Simulation summary

With r²SCAN, we obtain for a neutral vacancy on the O sublattice in MgCr2O4 (I41/amd) (28-atom supercell, referenced to the pure elements) an energy of formation of 5.72 eV.